Calculated properties

At the PBEsol on HSE06 geometries level, Si on La's site next to Zr on La's site in hexagonal La2O3 (P-3m1) (charge +1, spin 1/2, about Cs symmetry, nucleus: La with 7 O at 2.37 to 2.65 Å, 3.6 Å from the atom with the most spin, mean of 2 alike) (remark: this charge is never the stable one) shows a spin density integrated over the atom's Voronoi cell of 0.049 electrons. According to DD-PBE0 on HSE06 geometries, Si on Ge's site next to interstitial H in diamond-cubic Ge (Fd-3m) (at the measured lattice, charge 0, spin 1/2, about C3v symmetry, nucleus: Ge with 4 Ge at 2.43 to 2.45 Å, 6.65 Å from the atom with the most spin, mean of 3 alike) (remark: this charge is never the stable one; probably depends on the cell's size) has a spin density integrated over the atom's Voronoi cell of 0.009 electrons. At the r2SCAN on HSE06 geometries level, vanadium substituting for Si neighboring Si on the C site in 4H-silicon carbide (P6<sub>3</sub>mc, #186) (4H polytype, charge 0, spin 1/2, on the quasi-cubic site of C and the quasi-cubic site of Si, about C1 symmetry, nucleus: Si with 3 Si at 2.18 to 2.19 Å and 1 V at 2.28 Å, part of the defect, 2.28 Å from the atom with the most spin) shows a spin density integrated over the atom's Voronoi cell of -0.006 electrons. According to r2SCAN on HSE06 geometries, the vacancy-B pair (V<sub>O</sub>–B<sub>Si</sub>) in hafnium silicate (I4<sub>1</sub>/amd, #141) (charge 0, spin 1/2, about Cs symmetry, nucleus: Si with 4 O at 1.62 to 1.64 Å, 2.95 Å from the atom with the most spin) has a spin density integrated over the atom's Voronoi cell of 0.008 electrons. At the PBEsol on HSE06 geometries level, the Zr-Si pair (Zr<sub>Hf</sub>–Si<sub>Hf</sub>) in o-hafnium oxide (Pca2<sub>1</sub>, #29) (charge +1, spin 1/2, about C1 symmetry, nucleus: Hf with 7 O at 2.05 to 2.32 Å, 3.54 Å from the atom with the most spin) (remark: the electron may be partly the host's own) shows a spin density integrated over the atom's Voronoi cell of -0.001 electrons. At the PBEsol on HSE06 geometries level, Re substituting for Ti (Re<sub>Ti</sub>) in tetragonal strontium titanate (I4/mcm, #140) (charge +2, spin 1/2, about C1 symmetry, nucleus: Ti with 6 O at 1.89 to 2.01 Å, 3.95 Å from the atom with the most spin) (remark: some of the distortion may be the host's own) shows a spin density integrated over the atom's Voronoi cell of 0.036 electrons. At the DD-PBE0 on HSE06 geometries level, the Ti-Si pair (Ti<sub>Si</sub>–Si<sub>N</sub>) in beta-silicon nitride (charge +2, spin 3/2, on the N site with 3 Si at a mean 1.74 Å, about Cs symmetry, nucleus: Si with 4 N at 1.71 to 1.78 Å, 3.09 Å from the atom with the most spin, mean of 2 alike) (remark: the ground state is unsure) shows a spin density integrated over the atom's Voronoi cell of 0.009 electrons. According to HSE06, the O-As pair (O<sub>As</sub>–As<sub>Ga</sub>) in zincblende gallium arsenide (F-43m, #216) (charge 0, spin 1/2, about C3v symmetry, nucleus: Ga with 4 As at 2.45 to 2.49 Å, 6.82 Å from the atom with the most spin, mean of 6 alike) (remark: this charge is never the stable one; the cell is far too small for this state) has a spin density integrated over the atom's Voronoi cell of 0.014 electrons, a s-orbital spin population in the atom's PAW sphere of 0.007 electrons, a spin-up minus spin-down p occupation in the atom's PAW sphere of 0.004 electrons and an integrated d spin density inside the atomic PAW sphere of 0.001 electrons. At the r2SCAN on HSE06 geometries level, the F-Cl pair (F<sub>O</sub>–Cl<sub>O</sub>) in monoclinic zirconia (P2<sub>1</sub>/c, #14) (charge -1, spin 1/2, on the O site with 3 Zr at a mean 2.09 Å and the O site with 3 Zr at a mean 2.09 Å, about C1 symmetry, nucleus: Zr with 7 O at 2.06 to 2.26 Å, 3.19 Å from the atom with the most spin) (remark: this charge is never the stable one) shows a spin density integrated over the atom's Voronoi cell of 0.137 electrons. At the DD-PBE0 on HSE06 geometries level, Pt on Si's site next to Te on Si's site in diamond cubic Si (Fd-3m) (charge +1, spin 1/2, about Cs symmetry, nucleus: Te with 3 Si at 2.57 Å and 1 Pt at 2.59 Å, part of the defect, 2.59 Å from the atom with the most spin) shows a spin density integrated over the atom's Voronoi cell of 0.014 electrons. According to PBEsol on HSE06 geometries, Ca on Al's site next to Y on Al's site in wurtzite AlN (P63mc) (charge +1, spin 1, about Cs symmetry, nucleus: Y with 5 N at 2.13 to 2.96 Å, part of the defect, 4.67 Å from the atom with the most spin) has a spin density integrated over the atom's Voronoi cell of 0.008 electrons. At the HSE06 level, Mo on Al's site in alpha-Al2O3 (R-3c) (charge 0, spin 3/2, about C3 symmetry, nucleus: Al with 6 O at 1.82 to 1.99 Å, 3.27 Å from the atom with the most spin, mean of 3 alike) shows a spin density integrated over the atom's Voronoi cell of 0.004 electrons, a s-orbital spin population in the atom's PAW sphere of 0.002 electrons, a spin-up minus spin-down p occupation in the atom's PAW sphere of 0.002 electrons and an integrated d spin density inside the atomic PAW sphere of 0.001 electrons. At the r2SCAN on HSE06 geometries level, Pt on a lattice site (Pt<sub>C</sub>) in diamond (carbon) (charge +1, spin 1/2, about C3v symmetry, nucleus: C with 4 C at 1.52 to 1.55 Å, 2.26 Å from the atom with the most spin, mean of 3 alike) shows a spin density integrated over the atom's Voronoi cell of 0.032 electrons. According to HSE06, S on P's site next to a vacancy of In in zinc-blende InP (F-43m) (charge 0, spin 1, about Cs symmetry, nucleus: P with 3 In at 2.52 to 2.53 Å, 3.99 Å from the atom with the most spin) (remark: the ground state is unsure) has a spin density integrated over the atom's Voronoi cell of 0.063 electrons, a s-orbital spin population in the atom's PAW sphere of 0.011 electrons and a spin-up minus spin-down p occupation in the atom's PAW sphere of 0.030 electrons. At the DD-PBE0 on HSE06 geometries level, the Al-Al pair (Al<sub>Sn</sub>–Al<sub>Sn</sub>) in tetragonal rutile tin dioxide (charge -1, spin 1/2, about Cs symmetry, nucleus: Sn with 6 O at 2.05 to 2.11 Å, 3.55 Å from the atom with the most spin) shows a spin density integrated over the atom's Voronoi cell of 0.000 electrons. According to r2SCAN on HSE06 geometries, Li on Ga's site next to Sn on Ga's site in β-Ga2O3 (C2/m) (charge +1, spin 1, on the Ga site with 4 O at a mean 1.84 Å and the Ga site with 6 O at a mean 2.00 Å, about Cs symmetry, nucleus: Ga with 4 O at 1.82 to 1.86 Å, 3.31 Å from the atom with the most spin, mean of 2 alike) has a spin density integrated over the atom's Voronoi cell of -0.002 electrons. At the r2SCAN on HSE06 geometries level, the N-F pair (N<sub>O</sub>–F<sub>O</sub>) in zirconium silicate (I4<sub>1</sub>/amd, #141) (charge +1, spin 1/2, about Cs symmetry, nucleus: F with 1 Si at 1.66 Å and 2 Zr at 2.34 to 2.61 Å, part of the defect, 2.61 Å from the atom with the most spin) shows a spin density integrated over the atom's Voronoi cell of -0.001 electrons. According to PBEsol on HSE06 geometries, the Ti-Ga pair (Ti<sub>Hf</sub>–Ga<sub>Hf</sub>) in ordered Hf<sub>0.5</sub>Zr<sub>0.5</sub>O<sub>2</sub> (Pc, #7) (polar orthorhombic phase, Hf and Zr in alternate (001) planes, charge 0, spin 1/2, about C1 symmetry, nucleus: Hf with 7 O at 2.10 to 2.28 Å, 3.5 Å from the atom with the most spin) (remark: a lower, rearranged state exists) has a spin density integrated over the atom's Voronoi cell of -0.002 electrons. At the PBEsol on HSE06 geometries level, the vacancy-Si pair (V<sub>Ga</sub>–Si<sub>Ga</sub>) in zincblende gallium phosphide (F-43m, #216) (charge +1, spin 3/2, about Cs symmetry, nucleus: P with 3 Ga at 2.34 to 2.37 Å, 3.92 Å from the atom with the most spin, mean of 2 alike) (remark: the ground state is unsure; not a gapped ground state in this method) shows a spin density integrated over the atom's Voronoi cell of 0.468 electrons.